Relaxed structures from a DFT study of a Ga vacancy near the interface of Si3N4 on the polar faces of Al0.25Ga0.75N

They can include metastable forms and reference structures, such as a clean host or a free molecule. Learned potentials proposed many of the starting structures, and made any amorphous part.

A periodic cell (Al20Ga54H21N146Si50, charge +2, net moment 1 μB), relaxed in HSE06:
291
Lattice="11.4786 0 0 -0.4415 11.4701 0 -0.3003 -0.2072 23.7841" pbc="T T T"
H 7.264 10.32 0.011
N 10.215 1.162 0.278
N 0.032 6.616 0.532
Al 0.572 1.618 0.555
N 9.165 4.402 0.666
N 6.995 1.973 0.846
N 0.711 3.525 0.793
N 6.075 5.007 0.779
N 2.143 8.87 0.813
N 10.563 9.654 0.782
N 4.261 11.094 0.835
N 3.789 2.651 0.91
N 8.298 7.352 0.91
N 5.246 8.036 0.911
N 3.107 5.784 0.951
N 7.471 10.428 0.994
N 1.623 0.344 1.071
Ga 8.765 2.493 1.165
Al 9.278 10.956 1.228
Ga 10.135 7.847 1.324
Ga 6.52 0.258 1.418
Ga 5.683 3.183 1.404
Ga 2.557 4.091 1.43
Ga 10.938 4.87 1.377
Ga 7.824 5.56 1.44
Al 4.767 6.262 1.446
Ga 1.794 7.038 1.36
Ga 6.994 8.624 1.516
Ga 3.895 9.31 1.502
Al 0.827 10.097 1.492
Ga 3.287 0.854 1.617
N 8.861 2.494 3.212
N 9.245 10.923 3.172
N 10.991 4.816 3.302
N 10.076 7.799 3.279
N 0.844 9.818 3.274
N 6.476 0.194 3.38
N 5.666 3.298 3.368
N 2.627 4.042 3.389
N 7.849 5.507 3.363
N 4.866 6.313 3.369
N 1.776 7.027 3.364
N 6.965 8.593 3.43
N 3.917 9.293 3.427
N 3.311 0.931 3.685
Ga 6.987 1.991 3.923
Al 3.108 5.836 3.923
Ga 10.608 9.627 3.896
Ga 9.853 1.111 4.012
Ga 9.228 4.275 3.96
Al 6.12 5.044 3.982
Ga -0.014 6.657 3.977
Ga 8.341 7.317 3.974
Al 5.242 8.063 4.014
Al 2.146 8.803 3.971
Ga 7.425 10.393 3.951
Ga 3.935 2.79 4.066
Ga 0.929 3.823 4.091
Ga 4.319 11.071 4.113
N 2.006 0.949 4.303
N 1.923 0.59 5.672
N 3.051 5.834 5.848
N 10.181 1.225 5.86
N 7.057 1.954 5.889
N 0.83 3.574 5.941
N 9.3 4.299 5.897
N 6.163 5.047 5.86
N 0.01 6.562 5.926
N 8.381 7.364 5.907
N 5.245 8.122 5.891
N 2.233 8.834 5.883
N 10.591 9.668 5.854
N 7.488 10.456 5.897
N 3.978 2.787 5.976
N 4.452 11.107 6.03
Ga 0.91 10.132 6.432
Al 6.627 0.205 6.55
Ga 0.476 1.748 6.506
Ga 8.815 2.516 6.531
Ga 7.919 5.571 6.509
Ga 4.828 6.32 6.531
Al 1.767 7.088 6.493
Ga 10.159 7.885 6.528
Ga 7.022 8.64 6.512
Al 3.95 9.342 6.546
Ga 3.618 0.991 6.609
Ga 5.757 3.279 6.564
Ga 2.656 4.073 6.589
Al 11.005 4.83 6.553
Ga 9.27 10.888 6.555
N 6.592 0.219 8.441
N 8.811 2.5 8.45
N 11.032 4.793 8.425
N 7.871 5.557 8.435
N 1.764 7.096 8.376
N 6.988 8.632 8.447
N 3.969 9.323 8.422
N 0.903 10.225 8.424
N 3.481 1.007 8.527
N 0.478 1.696 8.458
N 5.689 3.285 8.504
N 2.657 4.013 8.511
N 4.869 6.313 8.48
N 10.152 7.92 8.462
N 9.255 10.92 8.482
Ga 9.238 4.315 9.044
Ga 0.001 6.611 9.037
Ga 8.358 7.368 9.024
Al 5.266 8.086 9.045
Ga 10.143 1.235 9.102
Ga 7.031 1.995 9.117
Al 3.953 2.767 9.132
Ga 0.883 3.516 9.138
Al 6.151 5.037 9.073
Ga 3.061 5.831 9.117
Ga 2.19 8.869 9.092
Ga 7.472 10.408 9.103
Ga 4.367 11.123 9.081
Al 1.769 0.456 9.151
Ga 10.619 9.704 9.169
N 8.369 7.386 10.925
N 5.237 8.082 10.923
N 10.107 1.297 11.036
N 3.938 2.767 11.017
N 9.223 4.313 10.954
N 6.157 5 10.957
N 2.989 5.846 11.05
N 0.004 6.642 10.951
N 4.296 11.046 11.008
N 1.714 0.452 11.059
N 7.071 1.98 11.073
N 0.846 3.491 11.119
N 2.196 8.812 11.056
N 7.46 10.412 11.054
N 10.592 9.758 11.185
Ga 10.994 4.865 11.537
Ga 6.492 0.168 11.613
Al 0.388 1.702 11.648
Al 8.82 2.578 11.582
Ga 7.889 5.624 11.589
Ga 4.81 6.269 11.576
Ga 10.122 7.907 11.608
Ga 7.005 8.595 11.576
Al 3.946 9.261 11.603
Ga 3.499 0.963 11.71
Ga 5.703 3.231 11.657
Al 1.687 7.078 11.682
Ga 2.629 4.058 11.795
Ga 9.161 11.029 11.758
Ga 0.969 10.12 11.864
H 0.272 1.486 13.221
H 3.677 1.107 13.288
N 6.097 0.03 13.438
N 8.957 2.945 13.382
N 10.804 5.2 13.455
N 8.086 5.77 13.496
N 5.018 6.096 13.468
N 1.387 7.163 13.548
N 9.989 7.82 13.496
N 6.974 8.275 13.456
N 4.055 8.685 13.552
N 2.949 4.281 13.67
N 9.02 0.007 13.803
N 5.576 3.14 13.752
N 1.58 9.84 13.804
H -0.013 4.538 13.889
Si 9.159 4.566 13.931
H 4.262 9.618 13.941
H 6.541 3.4 13.981
Si 8.391 7.413 14.01
Si 5.483 7.612 14.049
Si -0.219 6.844 14.117
Si 4.546 4.653 14.235
H 0.45 2.649 14.312
Si 2.38 8.35 14.314
H 9.32 10.987 14.358
Si 5.621 1.358 14.476
Si 6.958 11.194 14.501
Si 8.842 1.729 14.567
N 0.549 3.392 15.013
Si 2.166 3.91 15.134
Si 0.894 10.607 15.098
N 7.27 1.392 15.165
N 1.524 0.807 15.381
N 10.667 10.653 15.505
N 9.197 4.312 15.596
N 3.357 2.752 15.724
N 8.442 7.856 15.715
N 4.652 0.488 15.779
N 10.099 1.838 15.762
N 5.668 7.659 15.759
N 6.578 10.186 15.803
N -0.408 6.783 15.867
Si 10.61 3.457 16.027
N 4.683 4.842 15.969
N 2.793 8.049 16.008
Si -0.102 0.806 16.119
Si 3.013 1.19 16.152
H 9.024 5.1 16.204
N 1.925 5.257 16.263
Si 7.013 8.591 16.296
Si 9.78 7.574 16.744
N 1.261 10.02 16.737
Si 4.354 7.935 16.753
Si 5.245 10.872 16.78
Si 4.511 3.354 16.863
H 6.387 2.063 16.966
Si 0.466 5.751 17.008
Si 3.414 5.401 17.069
Si -0.391 10.19 17.125
Si 2.487 9.17 17.441
N 4.217 9.583 17.385
N 11.046 4.214 17.475
N 5.66 2.373 17.616
H 6.758 6.057 17.713
N -0.171 0.306 17.838
N 2.562 1.362 17.801
N 10.273 8.911 17.773
N 9.36 6.427 17.942
N 6.79 0.126 18.05
N 4.028 6.71 17.965
N 7.033 8.763 18.015
N 3.466 4.013 18.084
H 1.974 0.636 18.178
H 8.711 2.157 18.416
N 0.562 6.749 18.445
Si 7.887 6.008 18.657
Si 7.309 10.358 18.732
Si 2.65 2.732 18.813
N 9.587 2.213 18.928
Si 10.007 3.9 18.892
Si 5.855 1.28 19.033
Si 10.297 0.683 19.207
N 8.303 4.442 19.215
Si 10.523 6.517 19.225
N 2.071 8.861 19.183
N 8.923 10.669 19.314
Si 10.059 9.302 19.46
Si 6.439 8.127 19.573
Si 4.222 6.284 19.684
N 4.927 -0.064 19.842
Si 1.559 7.286 19.778
N 1.294 3.038 19.883
N 10.886 4.979 19.93
N 3.773 2.286 20.011
N 5.361 4.901 20.083
N 2.512 5.874 20.123
N 7.446 6.872 20.113
N 4.837 7.926 20.144
N 9.848 7.784 20.16
N 6.568 9.756 20.174
N 6.353 2.482 20.27
Si 7.044 4.068 20.3
N 2.073 0.325 20.376
Si 1.092 4.688 20.436
N -0.085 9.896 20.425
Si 1.657 10.065 20.422
Si 3.708 0.722 20.673
Si 4.845 3.353 20.655
Si 4.719 9.737 20.668
N 10.9 0.949 20.929
Si 1.039 1.588 20.892
H -0.454 10.702 20.935
Si 8.643 7.41 21.312
H 0.1 8.247 21.337
N 0.651 7.391 21.395
N 3.073 9.893 21.537
Si 7.189 10.107 21.759
N 8.258 0.323 21.905
H 7.431 0.922 21.945
N 7.285 4.347 22.047
Si 9.696 1.28 22.231
N 0.761 4.867 22.156
N 9.505 6.062 22.218
N 8.156 8.781 22.176
N 10.027 3.076 22.317
N 4.442 3.612 22.324
N 5.462 10.147 22.282
N 3.977 0.918 22.364
H 5.359 6.136 22.432
N 1.451 2.178 22.506
Si -0.201 6.27 22.479
Si 8.9 4.446 22.667
Si 0.259 3.431 22.829
Si 5.704 4.752 22.805
Si 3.978 10.812 22.839
Si 3.392 2.37 22.967
H 10.23 9.413 23.544
H 1.926 8.651 23.579
H 7.946 7.291 23.683
H 4.962 7.882 23.675

A periodic cell (Al20Ga54H21N146Si50, charge +1, net moment 4 μB), relaxed in HSE06:
291
Lattice="11.4786 0 0 -0.4415 11.4701 0 -0.3003 -0.2072 23.7841" pbc="T T T"
H 7.268 10.318 0.012
N 10.191 1.2 0.437
N 0.036 6.637 0.527
N 9.169 4.409 0.672
N 6.977 1.98 0.805
N 3.814 2.715 0.821
N 0.744 3.547 0.808
N 6.084 5.026 0.76
N 2.133 8.897 0.781
N 10.54 9.681 0.767
N 4.288 11.075 0.761
N 8.298 7.372 0.91
N 5.242 8.042 0.909
N 3.1 5.809 0.962
N 7.46 10.423 0.997
N 1.61 0.426 1.157
Ga 8.728 2.506 1.232
Al 0.344 1.737 1.314
Ga 10.131 7.857 1.319
Al 9.242 10.973 1.29
Ga 6.53 0.273 1.417
Ga 3.389 0.904 1.442
Ga 5.677 3.198 1.39
Ga 2.569 4.1 1.439
Ga 10.944 4.886 1.385
Ga 7.828 5.573 1.434
Al 4.765 6.268 1.448
Ga 1.785 7.052 1.356
Al 0.812 10.125 1.364
Ga 6.986 8.631 1.536
Ga 3.898 9.324 1.477
N 0.138 1.964 3.159
N 8.772 2.518 3.248
N 0.805 9.812 3.208
N 9.224 10.936 3.218
N 3.751 1.019 3.319
N 10.957 4.868 3.302
N 10.091 7.844 3.283
N 6.534 0.198 3.37
N 5.662 3.333 3.354
N 2.573 4.059 3.394
N 7.827 5.548 3.359
N 4.83 6.326 3.371
N 1.737 7.102 3.36
N 6.95 8.611 3.446
N 3.907 9.309 3.41
Ga 6.984 2.014 3.929
Ga 9.201 4.288 3.947
Al 3.05 5.829 3.916
Ga 10.513 9.653 3.935
Ga 10.05 1.221 3.956
Ga 3.907 2.812 4.017
Ga 0.813 3.572 3.979
Al 6.097 5.062 3.975
Ga -0.037 6.624 3.988
Ga 8.327 7.336 3.975
Al 5.227 8.066 4.014
Al 2.182 8.819 4.011
Ga 7.456 10.423 3.969
Ga 4.383 11.084 4.066
N 3.004 5.837 5.844
N 10.094 1.223 5.894
N 6.986 1.955 5.9
N 3.901 2.759 5.94
N 0.778 3.553 5.919
N 9.255 4.298 5.897
N 6.112 5.044 5.858
N -0.028 6.563 5.937
N 8.337 7.359 5.91
N 5.196 8.127 5.891
N 2.176 8.844 5.899
N 10.538 9.651 5.876
N 7.434 10.451 5.919
N 4.385 11.117 5.997
N 1.711 0.459 6.165
Al 6.567 0.209 6.544
Ga 8.756 2.503 6.518
Ga 5.682 3.267 6.545
Ga 2.572 4.055 6.544
Al 10.979 4.811 6.528
Ga 7.878 5.558 6.503
Ga 4.779 6.317 6.522
Al 1.727 7.081 6.498
Ga 10.11 7.868 6.538
Ga 6.98 8.64 6.512
Al 3.904 9.354 6.545
Ga 3.524 0.98 6.593
Ga 0.348 1.777 6.574
Ga 0.825 10.086 6.568
Ga 9.216 10.912 6.559
N 6.544 0.212 8.441
N 10.995 4.789 8.419
N 7.831 5.55 8.434
N 1.73 7.09 8.382
N 3.927 9.323 8.424
N 3.441 1 8.544
N 0.414 1.704 8.537
N 8.76 2.499 8.455
N 5.636 3.282 8.495
N 2.614 4.004 8.492
N 4.83 6.311 8.476
N 10.108 7.909 8.474
N 6.949 8.623 8.451
N 0.848 10.177 8.532
N 9.216 10.911 8.501
Ga 9.202 4.308 9.036
Ga -0.037 6.601 9.033
Ga 8.317 7.355 9.024
Al 5.229 8.083 9.041
Ga 10.084 1.232 9.124
Ga 6.984 1.996 9.104
Al 3.906 2.762 9.123
Ga 0.845 3.521 9.148
Al 6.112 5.031 9.061
Ga 3.026 5.813 9.103
Ga 2.162 8.846 9.128
Ga 7.431 10.403 9.099
Ga 4.324 11.123 9.085
Al 1.721 0.449 9.169
Ga 10.558 9.687 9.21
N 8.345 7.377 10.928
N 5.214 8.079 10.923
N 3.906 2.763 11.014
N 9.198 4.309 10.955
N 6.131 4.996 10.95
N 2.967 5.838 11.043
N -0.016 6.638 10.952
N 4.269 11.041 11.016
N 1.688 0.447 11.087
N 10.069 1.291 11.059
N 7.04 1.977 11.067
N 0.821 3.494 11.135
N 2.181 8.8 11.085
N 7.433 10.407 11.056
N 10.558 9.751 11.217
Ga 10.968 4.862 11.536
Ga 6.469 0.165 11.604
Al 8.788 2.576 11.585
Ga 5.673 3.226 11.643
Ga 7.863 5.616 11.589
Ga 4.785 6.266 11.567
Ga 10.099 7.894 11.612
Ga 6.985 8.59 11.573
Al 3.93 9.258 11.615
Ga 3.475 0.961 11.714
Al 0.356 1.702 11.653
Al 1.67 7.066 11.685
Ga 2.606 4.055 11.794
Ga 9.131 11.024 11.772
Ga 0.945 10.113 11.875
H 0.243 1.496 13.23
H 3.692 1.112 13.293
N 6.097 0.025 13.434
N 8.942 2.943 13.388
N 10.796 5.194 13.458
N 8.076 5.763 13.5
N 5.011 6.097 13.46
N 9.986 7.807 13.5
N 6.975 8.271 13.456
N 1.387 7.152 13.553
N 4.055 8.682 13.559
N 5.574 3.135 13.74
N 2.95 4.277 13.665
N 9.022 0.001 13.811
N 1.573 9.829 13.814
H -0.019 4.53 13.883
Si 9.152 4.562 13.936
H 6.543 3.392 13.956
Si 8.391 7.404 14.012
Si 5.485 7.607 14.047
H 4.261 9.613 13.953
Si -0.219 6.835 14.12
Si 4.55 4.649 14.224
H 0.452 2.647 14.31
Si 2.379 8.342 14.318
H 9.319 10.98 14.367
Si 5.617 1.353 14.467
Si 6.957 11.192 14.496
Si 8.844 1.725 14.573
N 0.555 3.388 15.012
Si 2.174 3.904 15.13
Si 0.899 10.604 15.109
N 7.267 1.387 15.16
N 1.53 0.805 15.38
N 10.674 10.653 15.526
N 9.204 4.313 15.602
N 3.37 2.745 15.712
N 8.458 7.851 15.716
N 4.661 0.477 15.775
N 10.103 1.837 15.768
N 5.683 7.652 15.757
N 6.585 10.178 15.792
N -0.392 6.785 15.869
Si 10.618 3.458 16.028
N 4.699 4.837 15.954
N 2.804 8.046 16.008
Si -0.093 0.808 16.132
Si 3.026 1.183 16.145
H 9.039 5.102 16.21
N 1.942 5.253 16.257
Si 7.029 8.587 16.291
Si 9.8 7.579 16.748
Si 4.368 7.932 16.748
N 1.28 10.022 16.746
Si 4.531 3.348 16.848
Si 5.265 10.867 16.778
H 6.411 2.059 16.931
Si 0.486 5.749 17.007
Si 3.434 5.397 17.058
Si -0.371 10.197 17.144
Si 2.505 9.163 17.442
N 4.237 9.578 17.379
N 11.065 4.214 17.471
N 5.686 2.363 17.586
H 6.8 6.054 17.702
N 2.587 1.359 17.791
N 10.294 8.913 17.785
N -0.148 0.312 17.856
N 9.394 6.43 17.943
N 6.838 0.122 18.034
N 4.047 6.706 17.954
N 7.074 8.767 18.006
N 3.492 4.01 18.067
H 2.017 0.627 18.185
N 0.596 6.747 18.44
H 8.744 2.146 18.499
Si 7.923 5.997 18.651
Si 7.361 10.36 18.727
Si 2.668 2.734 18.796
Si 10.054 3.893 18.904
Si 5.904 1.281 19.01
N 9.64 2.21 18.972
N 8.348 4.433 19.202
Si 10.56 6.515 19.225
N 2.104 8.847 19.18
Si 10.353 0.684 19.26
N 8.969 10.672 19.347
Si 10.101 9.298 19.481
Si 6.493 8.125 19.565
Si 4.265 6.283 19.67
N 4.975 -0.06 19.814
N 1.296 3.034 19.83
Si 1.597 7.269 19.781
N 10.924 4.981 19.933
N 3.798 2.3 19.991
N 5.415 4.91 20.034
N 2.555 5.864 20.123
N 7.49 6.864 20.104
N 4.886 7.928 20.121
N 6.387 2.487 20.229
N 9.892 7.777 20.168
N 6.63 9.754 20.167
Si 7.095 4.059 20.291
N 2.129 0.319 20.356
N -0.033 9.89 20.435
Si 1.71 10.063 20.413
Si 1.122 4.667 20.454
Si 3.761 0.734 20.648
Si 4.886 3.371 20.609
Si 4.778 9.739 20.645
Si 1.116 1.598 20.893
H -0.392 10.706 20.943
N 10.976 0.937 20.986
Si 8.686 7.381 21.314
H 0.143 8.227 21.345
N 0.692 7.369 21.398
N 3.132 9.888 21.515
Si 7.256 10.094 21.759
N 8.357 0.284 21.997
N 7.336 4.327 22.033
N 0.775 4.833 22.171
N 9.538 6.034 22.213
N 8.201 8.751 22.176
H 7.544 0.841 22.276
N 4.047 0.936 22.333
Si 9.792 1.263 22.34
N 4.497 3.644 22.268
N 5.526 10.148 22.254
N 1.638 2.267 22.409
N 10.094 3.041 22.367
H 5.447 6.145 22.396
Si -0.173 6.242 22.479
Si 8.947 4.412 22.678
Si 5.752 4.754 22.784
Si 4.046 10.825 22.79
Si 3.411 2.414 22.882
Si 0.351 3.358 22.87
H 1.935 8.64 23.549
H 10.123 9.427 23.533
H 7.943 7.327 23.685
H 4.975 7.881 23.673

A periodic cell (Al20Ga54H21N146Si50, net moment 3 μB), relaxed in HSE06:
291
Lattice="11.4786 0 0 -0.4415 11.4701 0 -0.3003 -0.2072 23.7841" pbc="T T T"
H 7.273 10.315 0.016
N 10.184 1.199 0.437
N 0.037 6.635 0.529
N 9.169 4.407 0.675
N 6.975 1.977 0.802
N 3.814 2.711 0.825
N 0.747 3.542 0.807
N 6.084 5.022 0.765
N 2.134 8.892 0.786
N 10.536 9.676 0.771
N 4.287 11.074 0.764
N 8.298 7.369 0.915
N 5.242 8.039 0.915
N 3.101 5.805 0.957
N 7.461 10.421 1.002
N 1.604 0.418 1.087
Ga 8.726 2.501 1.243
Al 0.362 1.714 1.303
Ga 10.132 7.857 1.33
Al 9.244 10.97 1.3
Ga 6.526 0.271 1.427
Ga 3.354 0.893 1.446
Ga 5.674 3.19 1.402
Ga 2.571 4.096 1.449
Ga 10.947 4.878 1.392
Ga 7.829 5.57 1.443
Ga 1.788 7.05 1.365
Al 0.816 10.144 1.351
Al 4.763 6.265 1.456
Ga 6.986 8.63 1.544
Ga 3.895 9.325 1.487
N 0.122 1.981 3.146
N 0.801 9.779 3.198
N 9.23 10.936 3.222
N 3.763 1.021 3.317
N 8.771 2.517 3.252
N 10.958 4.866 3.305
N 10.091 7.84 3.289
N 6.539 0.196 3.375
N 5.664 3.332 3.36
N 2.576 4.055 3.398
N 7.827 5.546 3.365
N 4.83 6.325 3.376
N 1.74 7.097 3.364
N 3.907 9.31 3.414
N 6.952 8.61 3.452
Ga 6.985 2.012 3.94
Al 3.049 5.825 3.928
Ga 10.056 1.22 3.97
Ga 3.906 2.802 4.033
Ga 0.816 3.565 3.995
Ga 9.203 4.285 3.954
Al 6.096 5.059 3.983
Ga -0.035 6.621 3.996
Ga 8.33 7.335 3.984
Al 5.227 8.067 4.021
Al 2.184 8.817 4.026
Ga 10.518 9.653 3.951
Ga 7.46 10.425 3.978
Ga 4.379 11.091 4.082
N 10.1 1.224 5.899
N 6.992 1.956 5.907
N 3.904 2.757 5.95
N 0.78 3.548 5.927
N 9.256 4.298 5.902
N 6.114 5.042 5.865
N 3.004 5.838 5.851
N -0.027 6.559 5.943
N 8.342 7.358 5.917
N 5.199 8.125 5.897
N 2.178 8.841 5.905
N 10.542 9.65 5.882
N 7.434 10.452 5.925
N 1.719 0.459 5.967
N 4.386 11.117 6.005
Al 6.558 0.21 6.547
Ga 0.427 1.704 6.533
Ga 8.77 2.496 6.521
Ga 5.676 3.257 6.549
Ga 2.572 4.048 6.543
Al 10.986 4.799 6.531
Ga 7.88 5.556 6.505
Ga 4.778 6.316 6.524
Al 1.726 7.091 6.502
Ga 10.122 7.877 6.54
Ga 6.983 8.641 6.514
Al 3.901 9.358 6.544
Ga 0.854 10.185 6.527
Ga 3.431 0.953 6.561
Ga 9.224 10.914 6.557
N 6.549 0.212 8.446
N 10.994 4.791 8.424
N 7.832 5.551 8.439
N 1.731 7.088 8.388
N 3.929 9.323 8.428
N 3.448 1.003 8.546
N 0.414 1.707 8.537
N 8.761 2.5 8.46
N 5.64 3.284 8.502
N 2.616 4.005 8.495
N 4.832 6.312 8.481
N 10.108 7.907 8.479
N 6.951 8.623 8.455
N 0.849 10.174 8.531
N 9.218 10.911 8.503
Ga 9.204 4.307 9.035
Ga -0.035 6.601 9.031
Ga 8.319 7.357 9.022
Al 5.228 8.086 9.038
Al 1.725 0.451 9.143
Ga 10.098 1.236 9.112
Ga 6.987 1.996 9.101
Al 3.905 2.753 9.113
Ga 0.844 3.509 9.135
Al 6.112 5.031 9.059
Ga 3.025 5.811 9.1
Ga 2.154 8.854 9.115
Ga 7.436 10.405 9.094
Ga 4.317 11.133 9.072
Ga 10.571 9.691 9.195
N 8.346 7.378 10.93
N 5.216 8.079 10.924
N 3.908 2.767 11.013
N 9.198 4.31 10.958
N 6.132 4.998 10.951
N 2.968 5.84 11.045
N -0.016 6.639 10.955
N 4.272 11.04 11.013
N 1.693 0.45 11.086
N 10.07 1.292 11.058
N 7.041 1.977 11.07
N 0.823 3.497 11.134
N 2.182 8.801 11.085
N 7.435 10.406 11.056
N 10.559 9.752 11.217
Ga 10.971 4.862 11.53
Ga 6.469 0.162 11.598
Al 0.36 1.704 11.641
Al 8.79 2.575 11.582
Ga 5.673 3.227 11.635
Ga 7.865 5.617 11.585
Ga 4.786 6.267 11.563
Ga 10.101 7.899 11.608
Ga 6.986 8.592 11.57
Al 3.929 9.26 11.605
Ga 3.479 0.963 11.7
Al 1.671 7.069 11.681
Ga 2.606 4.055 11.786
Ga 9.136 11.025 11.757
Ga 0.947 10.118 11.859
H 0.243 1.507 13.222
H 3.732 1.124 13.289
N 6.096 0.016 13.43
N 8.941 2.943 13.388
N 10.795 5.196 13.458
N 8.076 5.764 13.5
N 5.01 6.098 13.461
N 9.985 7.809 13.5
N 6.974 8.272 13.457
N 1.387 7.153 13.554
N 4.054 8.682 13.559
N 5.571 3.137 13.739
N 2.947 4.278 13.664
N 9.018 0.004 13.814
N 1.573 9.831 13.816
H -0.019 4.532 13.879
Si 9.151 4.562 13.932
H 4.261 9.616 13.947
H 6.54 3.39 13.957
Si 8.39 7.406 14.009
Si 5.484 7.609 14.044
Si -0.22 6.837 14.116
Si 4.548 4.648 14.219
H 0.449 2.649 14.305
Si 2.378 8.345 14.315
H 9.316 10.983 14.363
Si 5.602 1.348 14.451
Si 6.954 11.194 14.494
Si 8.837 1.724 14.57
N 0.553 3.386 15.012
Si 2.171 3.904 15.127
Si 0.897 10.604 15.109
N 7.257 1.389 15.154
N 1.526 0.805 15.381
N 10.672 10.652 15.529
N 9.202 4.315 15.6
N 3.366 2.744 15.712
N 8.456 7.853 15.716
N 4.656 0.474 15.773
N 10.098 1.837 15.769
N 5.682 7.654 15.756
N 6.583 10.18 15.793
N -0.394 6.787 15.869
Si 10.615 3.458 16.026
N 4.696 4.837 15.952
N 2.802 8.047 16.009
Si -0.098 0.809 16.132
Si 3.022 1.183 16.145
H 9.041 5.107 16.205
N 1.939 5.253 16.257
Si 7.027 8.589 16.29
Si 9.798 7.581 16.747
Si 4.367 7.933 16.747
N 1.278 10.024 16.749
Si 4.528 3.347 16.844
Si 5.263 10.869 16.776
H 6.404 2.055 16.924
Si 0.483 5.75 17.006
Si 3.433 5.397 17.057
Si -0.372 10.2 17.147
Si 2.503 9.163 17.442
N 4.236 9.579 17.38
N 11.061 4.215 17.469
N 5.683 2.362 17.582
H 6.8 6.056 17.7
N 2.586 1.36 17.79
N 10.293 8.915 17.786
N -0.15 0.315 17.857
N 9.392 6.433 17.943
N 6.836 0.124 18.033
N 4.046 6.706 17.953
N 7.073 8.769 18.006
N 3.491 4.01 18.064
H 2.018 0.628 18.187
N 0.594 6.748 18.44
H 8.74 2.147 18.502
Si 7.922 5.998 18.651
Si 7.358 10.362 18.728
Si 2.667 2.735 18.795
Si 10.051 3.895 18.902
Si 5.9 1.284 19.009
N 9.638 2.212 18.971
N 8.346 4.434 19.201
Si 10.559 6.517 19.226
N 2.102 8.848 19.181
Si 10.352 0.687 19.265
N 8.967 10.674 19.348
Si 10.099 9.3 19.483
Si 6.491 8.127 19.567
Si 4.264 6.283 19.67
N 4.972 -0.058 19.811
N 1.293 3.036 19.824
Si 1.594 7.27 19.783
N 10.921 4.982 19.93
N 3.8 2.301 19.987
N 5.413 4.911 20.032
N 2.554 5.866 20.122
N 7.489 6.866 20.103
N 4.885 7.929 20.12
N 6.386 2.489 20.226
N 9.889 7.779 20.168
N 6.628 9.756 20.167
Si 7.094 4.06 20.294
N 2.128 0.321 20.355
N -0.035 9.893 20.434
Si 1.709 10.065 20.416
Si 1.118 4.667 20.456
Si 4.885 3.372 20.612
Si 4.775 9.744 20.647
Si 3.761 0.735 20.651
Si 1.116 1.602 20.895
H -0.393 10.708 20.945
N 10.976 0.939 20.987
Si 8.684 7.38 21.317
H 0.143 8.228 21.346
N 0.689 7.369 21.397
N 3.131 9.891 21.513
Si 7.252 10.096 21.762
N 8.355 0.284 21.998
N 7.337 4.327 22.034
N 0.771 4.836 22.169
N 9.537 6.034 22.212
N 8.195 8.751 22.172
H 7.547 0.834 22.306
N 4.05 0.938 22.331
N 4.498 3.643 22.269
N 5.522 10.15 22.252
Si 9.792 1.262 22.353
N 1.646 2.282 22.397
N 10.095 3.042 22.366
H 5.45 6.138 22.398
Si -0.174 6.243 22.487
Si 8.947 4.41 22.684
Si 5.753 4.749 22.794
Si 4.043 10.827 22.799
Si 3.41 2.412 22.89
Si 0.355 3.36 22.874
H 10.12 9.424 23.538
H 1.939 8.636 23.554
H 7.944 7.321 23.69
H 4.975 7.879 23.68
